With DFT-PBE, we obtain for Zr2CSi in Pmc21 a density of states within about 0.4 eV of the Fermi level of 0.306 states/eV per atom.
With WC, we obtain for a neutral tungsten-on-aluminum antisite (site 5 of 5) in WMoAl10 in P312 (36-site supercell) a density of states within about 0.4 eV of the Fermi level of 0.253 states/eV per atom.
With DFT-PBEsol, we obtain for HfZr2Ti2N5 in R-3m a density of states within about 0.4 eV of the Fermi level of 0.353 states/eV per atom.
With DFT-PBEsol, we obtain for a neutral zirconium monovacancy in Hf2ZrC3 in P-3m1 (24-site supercell) a density of states within about 0.4 eV of the Fermi level of 0.300 states/eV per atom.